Simulation summary

r²SCAN run on calcium rhodium iridium silicide Ca2RhIrSi2 (Ibam) finished: imaginary part of the interband dielectric function at 3 eV = 7.5, imaginary part of the interband dielectric function at 5 eV = 5.6
r²SCAN run on Rh-Cu-Sn compound RhCuSn4 (I4/mcm) finished: imaginary part of the interband dielectric function at 0.5 eV = 47, imaginary part of the interband dielectric function at 0.75 eV = 48, imaginary part of the interband dielectric function at 1 eV = 57, imaginary part of the interband dielectric function at 1.25 eV = 46, imaginary part of the interband dielectric function at 1.5 eV = 43, imaginary part of the interband dielectric function at 2 eV = 30
r²SCAN run on zirconium palladium phosphide Zr3Pd4P4 (Immm) finished: imaginary part of the interband dielectric function at 0.5 eV = 36, imaginary part of the interband dielectric function at 0.75 eV = 48, imaginary part of the interband dielectric function at 1 eV = 36, imaginary part of the interband dielectric function at 1.25 eV = 26, imaginary part of the interband dielectric function at 1.5 eV = 22, imaginary part of the interband dielectric function at 2 eV = 19
r²SCAN run on Ni-Pd-Cu-Zn compound NiPdCuZn (F-43m) finished: imaginary part of the interband dielectric function at 3 eV = 8.8, imaginary part of the interband dielectric function at 5 eV = 4.9